Simulation summary

monoclinic NiZr2S4 in Cm, No. 8 by r2SCAN+rVV10 -> crystal density 4.60 g/cc, energy relative to competing phases -21 meV per atom, atomisation energy per atom 5.75 eV atom⁻¹
orthorhombic HfTa2Os2B2 in Cmmm, No. 65 by r²SCAN -> crystal density 16.83 g/cc, atomisation energy per atom 7.97 eV atom⁻¹, DOS at the Fermi level 0.368 per eV per atom
tetragonal Na2CdGeSe4 in I-4, No. 82 by r2SCAN+rVV10 -> net magnetization 0.00 Bohr magnetons per atom
rhombohedral NiTiF6 in R-3, No. 148 by r2SCAN+rVV10 -> calculated bandgap energy 2.79 eV
tetragonal TlGaCl4 in I41/a, No. 88 by optB86b-vdW -> crystal density 3.95 g/cc, energy relative to competing phases 7 meV per atom
ThTeCl2 in C2/m by r2SCAN+rVV10 -> formation energy -2.09 eV atom⁻¹
trigonal LiB3N6 in P31m, No. 157 by PBE -> calculated minimum direct band gap 4.09 eV
orthorhombic RbAlMoI7 in Cmc21, No. 36 by r2SCAN+rVV10 -> crystal density 4.61 g/cc, energy relative to competing phases 18 meV per atom, atomisation energy per atom 2.89 eV atom⁻¹
Mg4CoNi3Si4 in Pm by r²SCAN -> formation energy -0.41 eV atom⁻¹
KCrO2 in R3m by PBE -> net magnetization 0.00 Bohr magnetons per atom
trigonal MgBe2P2 in P-3m1, No. 164 by r2SCAN+rVV10 -> crystal density 2.44 g/cc, energy relative to competing phases -89 meV per atom, atomisation energy per atom 3.92 eV atom⁻¹
Ca4P2O in I4/mmm by vdW-DF-cx -> crystal density 2.67 g/cc, energy relative to competing phases -44 meV per atom
monoclinic KNi3P2 in C2/m, No. 12 by r²SCAN -> crystal density 4.70 g/cc, energy relative to competing phases 54 meV per atom, atomisation energy per atom 4.10 eV atom⁻¹, DOS at the Fermi level 0.51 per eV per atom
ZrTeO4F2 in P1 by r²SCAN -> formation energy -2.36 eV atom⁻¹
Ba5IrGa5 in P-6m2 by r²SCAN -> formation energy -0.37 eV atom⁻¹
monoclinic CoFe3O6 in C2, No. 5, pair: Co Fe by a learned potential, in random cells that it relaxed and DFT didn't -> MLIP ordering energy -3 meV per atom
orthorhombic Na2CdO2 in Iba2, No. 45 by HSE06 -> calculated bandgap energy 2.29 eV
orthorhombic CsSrI3 in Cmcm, No. 63 by vdW-DF3-opt2 -> mean atomic volume 45.8 Å3/atom
monoclinic Mn2Nb2O9 in C2/m, No. 12 by r2SCAN+U -> mean atomic volume 10.8 Å3/atom
tetragonal TlHgCl2 in I4/mmm, No. 139 by HSE06 -> calculated bandgap energy 2.57 eV
rhombohedral Ba2Mg(BO3)2 in R-3m, No. 166 by r2SCAN, harmonic -> minimum optical phonon frequency at q = 0 (r2SCAN, imaginary given as negative) 62 cm^-1, largest vibrational wavenumber at the Brillouin-zone centre (r2SCAN, LO shift omitted) 1228 cm^-1, r2SCAN minimum phonon frequency ω_min over cell-doubling modes (< 0 if imaginary) 47 cm^-1, r2SCAN most negative phonon frequency (0 if no imaginary modes) 0 cm^-1, maximum phonon energy ħω_max (r²SCAN) 1330 cm^-1, average phonon frequency (r2SCAN) 458 cm^-1
tetragonal Li2SiN2 in I-42d, No. 122 by HSE06 -> calculated bandgap energy 5.06 eV
Cs2CrF4 in P21/c by r2SCAN+U+rVV10 -> crystal density 4.41 g/cc, energy relative to competing phases 105 meV per atom
orthorhombic Cs2CuNbSe4 in Fddd, No. 70 by PBE -> crystal density 4.32 g/cc, energy relative to competing phases 6 meV per atom, atomisation energy per atom 3.81 eV atom⁻¹
LiAg3Ir2O6 in C2/m by PBE -> crystal density 8.60 g/cc, energy relative to competing phases 14 meV per atom, atomisation energy per atom 4.22 eV atom⁻¹, DOS at the Fermi level 0.31 per eV per atom
orthorhombic Rb2NaGaAs2 in Ibam, No. 72 by HSEsol -> net magnetization 0.00 Bohr magnetons per atom
γ-Fe2SiO4 by PBE+U -> site magnetic moment (max.) 3.46 Bohr magnetons, saturation magnetic polarisation J_s 0.00 T, energy by which FM order is favored over the best competing order -17 meV per magnetic atom; vs measured: Fe2SiO4 (fayalite, Pnma): ordered moment = 3.88 μB (for Fe, 10 K, M1 site, canted, neutron diffraction)
monoclinic Ta2V3Os2Si in Pm, No. 6 by r²SCAN -> crystal density 13.14 g/cc, atomisation energy per atom 6.71 eV atom⁻¹, DOS at the Fermi level 1.07 per eV per atom
orthorhombic CoFeCrO4 in Imma, No. 74 by r2SCAN+U -> mean atomic volume 10.4 Å3/atom
triclinic LiMn2O2(AsO4) in P-1, No. 2 by r2SCAN+U -> site magnetic moment (max.) 3.27 Bohr magnetons, saturation magnetic polarisation J_s 0.00 T, energy by which FM order is favored over the best competing order -42 meV per magnetic atom
Sr3Fe8Ge2As6 in Cmm2 by r²SCAN -> site magnetic moment (max.) 2.88 Bohr magnetons, saturation magnetic polarisation J_s 0.00 T, absolute value of the spin polarization at E_F 0.0 %, energy by which FM order is favored over the best competing order -177.7 meV per magnetic atom
orthorhombic Li2Al3B10 in Cmmm, No. 65 by PBE -> K_0 168 GPa